First-principles data

largely disordered PbW electrode on a-ZrO2, interfacial oxygen 2 nm⁻² by r2SCAN with HSE06 band edges (remark: a learned potential made the glass; doubtful) -> E_F − E_v at the interface 3.713 eV
amorphous Si0.7La0.3O1.85 on 4H-SiC by r2SCAN with hybrid band edges (remark: a learned potential made the glass) -> VBO (barrier for holes from 4H-SiC into Si0.7La0.3O1.85) 2.492 eV
crystalline RuTc electrode on a-HfSiO4 by r2SCAN with HSE06 band edges (remark: a learned potential made the glass; doubtful) -> E_F − E_v at the interface 4.099 eV
Ir electrode on a-HfO2 by r2SCAN with HSE06 band edges (remark: a learned potential made the glass; doubtful) -> E_F − E_v at the interface 3.137 eV